Calculated properties

At the r²SCAN level, K2ZrPd2 (P4/nmm) shows a net spin moment of 0.00 μ_B/atom.
According to r²SCAN, Na2TiMoO6 (R3) has a net spin moment of 0.00 μ_B/atom.
According to PBE, Li2SrTl (Fm-3m) has a net spin moment of 0.00 μ_B/atom.
According to r²SCAN, Sc4Pb2C (I4/mmm) has a net spin moment of 0.00 μ_B/atom.
At the r²SCAN+rVV10 level, K4H (P-3m1) shows a net spin moment of 0.00 μ_B/atom.
At the r²SCAN+rVV10 level, B3C2N2F3 (Amm2) shows a net spin moment of 0.00 μ_B/atom.
According to rev-vdW-DF2, PdBrF (P21) has a net spin moment of 0.00 μ_B/atom.
According to r²SCAN, hcp Al (P63/mmc) has a net spin moment of 0.00 μ_B/atom.